When o-Hf0.5Zr0.5O2 (Pbcn) (clamped to the polar phase's (011) plane at +3% biaxial strain, in its own lowest orientation, one quasi-random Hf16Zr16O64 cell) is calculated with r2SCAN+rVV10, the ECN of Hf is 5.9, the mean bond length around Hf is 2.085 Å, the ECN of Zr is 5.9, the mean bond length around Zr is 2.100 Å, the ECN of O is 2.9 and the mean bond length around O is 2.092 Å. We ran r2SCAN+rVV10 on tetragonal (P42/nmc) Hf0.5Zr0.5O2 with C on 1.56% of the anion sites and compensating vacancies on 1.56% of the O sites (stress-free, one quasi-random Hf16Zr16CO62 cell) and found that its ECN of Hf is 6.5, its mean bond length around Hf is 2.134 Å, its ECN of Zr is 6.7, its mean bond length around Zr is 2.159 Å, its ECN of O is 3.3 and its mean bond length around O is 2.146 Å. We ran r2SCAN+rVV10 on Se-substituted tetragonal HfO2 (P42/nmc) with Se on 3.12% of the anion sites (stress-free, Hf32O62Se2 cell) (remark: the tetragonal cell is distorted, and is tetragonal only on average) and found that its ECN of Hf is 6.2, its mean bond length around Hf is 2.127 Å, its ECN of O is 3.2, its mean bond length around O is 2.127 Å, its ECN of Se is 3.9 and its mean bond length around Se is 2.631 Å.